Simulation summary

clean Cu(111) surface, surface Cu atom (bonded to 9 Cu, and to Si of the adsorbate; level with the adsorbate-free surface's top heavy atom; one of 3 alike) beside reacted SiI4 (split into ISi (on Cu) and 3 × I (on Cu)), surface coverage 1.14 nm⁻² / PBEsol ΔSCF on r2SCAN+rVV10 geometries (remark: its lab check passed, but had no case like this; other products may be lower) / binding energy of the Cu 2p3/2 photoemission line (zero at the Fermi level, calibrated using one measured line): 933.09 eV / ΔBE(Cu 2p3/2) vs. the substrate peak: 0.28 eV